| compound | symmetry | method | ε_∞ | ionic dielectric constant ε_ion | index of refraction | birefringence | sub-bandgap reflectance | electronic contribution to the polarizability [Å³ per formula unit] |
|---|---|---|---|---|---|---|---|---|
| Ru2AsP3 | Pm, No. 6 | r2SCAN meta-GGA | 18.1 | 11.5 | 4.25 | 0.525 | 0.383 | 18.4 |